Q: What does DFT-PBEsol give for orthorhombic Mg₃SSeTe (Imm2)?
A: The lowest optical phonon at the zone centre (negative if imaginary) is 54.20 cm⁻¹, the mean electronic relative permittivity is 4.963 and the long-wavelength refractive index (mean over directions) is 2.228.

Q: What does GAM give for cubic GaNaCs₂F₆ (Fm3̄m)?
A: The lowest optical phonon at the zone centre (negative if imaginary) is 79.65 cm⁻¹, the mean electronic relative permittivity is 2.243, the long-wavelength refractive index (mean over directions) is 1.498 and the birefringence (extraordinary less ordinary index) is 0.000.

Q: What does DFT-PBEsol give for tetragonal Au₃Nb (P4/mmm)?
A: The lowest optical phonon at the zone centre (negative if imaginary) is 66.75 cm⁻¹, the resistivity from phonons at 300 K (in the basal plane) is 9.643 μΩ cm, the resistivity from phonons at 300 K (along c) is 19.39 μΩ cm, the electron-phonon coupling constant λ is 0.382 and the electrons' mean free path at 300 K is 8.889 nm.

Q: What does DFT (r2SCAN) give for trigonal AlGa₄InN₆ (P3m1)?
A: The lowest optical phonon at the zone centre (negative if imaginary) is 64.81 cm⁻¹, the mean lattice thermal conductivity at 300 K is 84.67 W/(m K), the lattice thermal conductivity across the c axis at 300 K is 106.4 W/(m K) and the mean lattice thermal conductivity at 300 K with a single isotope of each element is 92.12 W/(m K).

Q: What does SevenNet-l3i5 (machine-learned potential) give for rhombohedral AgRbF₂ (R3̄m)?
A: The lowest optical phonon at the zone centre (negative if imaginary) is 69.41 cm⁻¹.

Task: estimate the PET-OMat-S (machine-learned potential) result for orthorhombic IrNiRu₂Sr₂As₄ (C222) (-3.6% equibiaxial strain in (010), other strain components zero).
Answer: lowest optical phonon at the zone centre (negative if imaginary) -28.48 cm⁻¹

Task: estimate the DFT-PBEsol result for TaVFe4Ga2 (I4/mmm).
Answer: lowest optical phonon at the zone centre (negative if imaginary) 107.2 cm⁻¹

Q: What does DFT-PBEsol give for Cd2Si2P3As (C2)?
A: The lowest optical phonon at the zone centre (negative if imaginary) is 57.79 cm⁻¹.

Task: estimate the DFT-PBEsol result for orthorhombic WHfSi (Pnma).
Answer: lowest optical phonon at the zone centre (negative if imaginary) 98.26 cm⁻¹

Q: What does DFT-PBEsol give for orthorhombic MgP₂ (Pna2₁)?
A: The lowest optical phonon at the zone centre (negative if imaginary) is 61.06 cm⁻¹, the mean electronic relative permittivity is 7.884, the mean lattice thermal conductivity at 300 K is 9.021 W/(m K), the mean lattice thermal conductivity at 300 K with a single isotope of each element is 9.090 W/(m K) and the long-wavelength refractive index (mean over directions) is 2.808.

Q: What does PET-OMat-S (machine-learned potential) give for trigonal V₅ZrO₃ (P31m)?
A: The lowest optical phonon at the zone centre (negative if imaginary) is -31.79 cm⁻¹.

Q: What does hybrid DFT (HSE06) give for CaAl2O4 (P21/m) (+0.8% biaxial strain in the (001) plane)?
A: The lowest optical phonon at the zone centre (negative if imaginary) is 147.3 cm⁻¹.

Task: estimate the DFT (r2SCAN) result for monoclinic In₂Ba₂O₅ (C2/m).
Answer: lowest optical phonon at the zone centre (negative if imaginary) 83.86 cm⁻¹, mean electronic relative permittivity 4.085 and long-wavelength refractive index (mean over directions) 2.021

Task: estimate the SevenNet-0 (machine-learned potential) result for hexagonal Cu₂V (P6/mmm).
Answer: lowest optical phonon at the zone centre (negative if imaginary) 37.89 cm⁻¹

Task: estimate the GFN1-xTB (tight binding) result for B4PAs2Sb (R3m).
Answer: lowest optical phonon at the zone centre (negative if imaginary) 77.89 cm⁻¹

Task: estimate the PBEsol+D3(BJ)-ATM result for chalcopyrite MgSiAs₂.
Answer: lowest optical phonon at the zone centre (negative if imaginary) 66.81 cm⁻¹